Calculated properties

| Compound | Space group | Method | Result |
|---|---|---|---|
| orthorhombic RuNi₂Si₆ | #71 | PET-OMat-S (machine-learned potential) | shear modulus (Hill average) 45.22 GPa; Young's modulus (Hill average) 123.9 GPa |
| monoclinic Y₂AgAuTi₄O₁₂ | #6 | MACE-MPA-0 (machine-learned potential) | shear modulus (Hill average) 30.93 GPa; Young's modulus (Hill average) 85.82 GPa; highest zone-centre vibration of the computed cell 727.9 cm⁻¹; energy of mixing from YAuTi2O6 and YAgTi2O6 in the Pmn21 structure 2.296 meV/atom; Poisson's ratio (Hill average) 0.387; longitudinal speed of sound in a polycrystal 5.337 km/s |
| tetragonal AlInSb₂ | #115 | PET-OMAD-S+D3(BJ) (machine-learned potential) | shear modulus (Hill average) 23.49 GPa; Young's modulus (Hill average) 60.92 GPa; energy of mixing from InSb and AlSb in the F-43m structure 6.634 meV/atom; Poisson's ratio (Hill average) 0.297; longitudinal speed of sound in a polycrystal 3.944 km/s; transverse speed of sound in a polycrystal 2.119 km/s |
| tetragonal MoNi | #123 | SevenNet-l3i5 (machine-learned potential) | shear modulus (Hill average) 57.19 GPa; Young's modulus (Hill average) 160.7 GPa; elastic constant C11 345.0 GPa; elastic constant C12 278.9 GPa; elastic constant C13 237.1 GPa; elastic constant C33 337.5 GPa |
| tetragonal Ba₄BiSb | #107 | PET-MAD-S 1.6 (machine-learned potential) | shear modulus (Hill average) 16.72 GPa; Young's modulus (Hill average) 40.90 GPa; elastic constant C11 45.70 GPa; elastic constant C12 8.54 GPa; elastic constant C13 13.65 GPa; elastic constant C33 61.82 GPa |
| tetragonal Ba₄Al₂TaNbO₁₂ | #139 | MACE-MPA-0 (machine-learned potential) | shear modulus (Hill average) 94.16 GPa; Young's modulus (Hill average) 232.4 GPa; highest zone-centre vibration of the computed cell 844.3 cm⁻¹; energy of mixing from Ba2AlTaO6 and Ba2AlNbO6 in the P4/mmm structure 0.316 meV/atom |
| triclinic LuScSiGeO₇ | #1 | MACE-MPA-0 (machine-learned potential) | shear modulus (Hill average) 59.65 GPa; Young's modulus (Hill average) 157.4 GPa; highest zone-centre vibration of the computed cell 979.9 cm⁻¹; energy of mixing from LuScSi2O7 and LuScGe2O7 in the C2 structure 4.659 meV/atom; Poisson's ratio (Hill average) 0.320; longitudinal speed of sound in a polycrystal 6.624 km/s |
| double perovskite barium magnesium tungstate | #225 | PET-MAD-S 1.6 (machine-learned potential) | shear modulus (Hill average) 83.18 GPa; Young's modulus (Hill average) 205.2 GPa; elastic constant C11 214.8 GPa; elastic constant C12 85.17 GPa; elastic constant C44 98.26 GPa |